Calculated properties

one Na atom on free-standing pristine monolayer 1H-WSe2, at 2% biaxial tension (at the transition state for passing through) was studied in r2SCAN+rVV10, where its deformation energy of the sheet equals 5.19 eV. single Mo atom on freestanding 1H-MoTe2 monolayer with one Te vacancy in the top Te layer (at the transition state for passing through) was studied in r2SCAN+rVV10, where its deformation energy of the sheet equals 4.25 eV. Within r2SCAN+rVV10, single Y atom on free-standing ML 1H-MoSe2 with a pair of nearest-neighbour vacant Se columns (at the transition state for passing through) (remark: the highest hop lies on one face, not in the crossing) is found to have a deformation energy of the sheet of 0.81 eV. a single P atom on a pristine freestanding 1H-WSe2 monolayer (at the transition state for passing through) was studied in r2SCAN+rVV10 (remark: bonds of the sheet break open), where its sheet deformation energy equals 6.90 eV and its net spin moment equals 1 μB. one Re atom on suspended single-layer 1H-WS2 with a pair of neighbouring V_S in the upper face (at the transition state for passing through) was studied in r2SCAN+rVV10, where its deformation energy of the sheet equals 5.85 eV. one Ca atom on free-standing monolayer 1T-TiS2 with one S vacancy in the upper face (at the transition state for passing through) was studied in r2SCAN+rVV10, where its deformation energy of the sheet equals 4.15 eV.